Calculated properties

At the r2SCAN+rVV10 level, Fr2BiInI6 in No. 225 shows a distance to the next valence band of 2.11 eV.
At the r2SCAN+rVV10 level, C13H18BrNO2 in No. 2 shows a distance to the next valence band of 0.01 eV.
According to r2SCAN+rVV10, Rh3TeBr7 in P3m1 has a distance to the next valence band of 0.09 eV.
At the r2SCAN+rVV10 level, WMo2Te4Se2 in No. 156 shows a distance to the next valence band of 0.17 eV.
At the DFT-r2SCAN level, Mg6Pb2Ge in No. 71 shows a distance to the next valence band of 0.00 eV.
According to r2SCAN+rVV10, C9H7AgN2 in No. 4 has a distance to the next valence band of 0.00 eV.
At the DFT-r2SCAN level, Sr2YNbO6 in No. 201 shows a distance to the next valence band of 0.00 eV.
At the DFT-r2SCAN level, Fr2TeO2F4 in No. 12 shows a distance to the next valence band of 0.02 eV.